First-principles data

Crystal, Symmetry, Case, Functional, Result, experimental value
tetragonal WSc2O5, P42/m, -, r²SCAN, theoretical density 6.30 g/cm^3; E_hull (compound itself excluded from the hull) 109 meV atom⁻¹; atomization energy per atom 6.88 eV/atom, -
orthorhombic manganous ferrite (MnFe2O4), Imma, -, derived from the RPA on the spins' coupling (on r2SCAN+U's orbitals), absolute total-energy difference between ferromagnetic order and the most favorable alternative spin ordering in the random-phase approximation 270 meV per magnetic atom, -
triclinic SnZr2O5, P-1, -, r2SCAN+rVV10, ΔH_f -3.16 eV/atom, -
SrGa2GeSiO8, P21/c, start: HSE06, G0W0@HSE06, minimum direct energy gap E_g from HSE06-based G₀W₀ 7.29 eV; G0W0 offset of the lowest direct gap above the band gap (HSE06 starting point) 0.00 eV, -
Si2Te3, P1, -, rev-vdW-DF2, theoretical density 4.37 g/cm^3; E_hull (compound itself excluded from the hull) 12 meV atom⁻¹, Si2Te3 (P-31c): density = 4.39 g/cm³
monoclinic NiCuLa2O5, C2/m, -, r2SCAN+U, ΔH_f -2.52 eV/atom, -
monoclinic V2PdZnO6, C2/m, -, r2SCAN+U, theoretical density 4.64 g/cm^3; E_hull (compound itself excluded from the hull) 189 meV atom⁻¹, -
monoclinic MnNiHTeO6, P21, -, r2SCAN+U, ΔH_f -1.40 eV/atom, -
AlSb, F-43m, (110) surface, r2SCAN+rVV10, E_surf 0.76 J/m^2, -
triclinic Mo4Li3O5N3, P1, NSP calculation, r2SCANh, V/N 10.1 Å3/atom, -
MgCN2, Cmcm, -, r2SCAN+rVV10, magnetization M 0.00 μ_B/atom, -
orthorhombic Co4Mg3Ge3, Cmcm, -, r²SCAN, theoretical density 5.89 g/cm^3; E_hull (compound itself excluded from the hull) 12 meV atom⁻¹; atomization energy per atom 3.75 eV/atom; density of states at the Fermi level 0.46 per eV per atom, -